First-principles data

a layer of atomic O on the Pd(111) surface, 10.1 O atoms/nm² by RPBE on rescaled rev-vdW-DF2 geometries (remark: the same calculation in rev-vdW-DF2 missed its lab check on pure metals) => average adsorption energy per O atom relative to H2O(g) − H2(g), negative if exothermic 1.88 eV
a layer of atomic O on the Ru(10-11) surface, 4.5 O atoms/nm² by RPBE on rescaled rev-vdW-DF2 geometries (remark: the same calculation in rev-vdW-DF2 missed its lab check on pure metals) => average adsorption energy per O atom relative to H2O(g) − H2(g), negative if exothermic -0.19 eV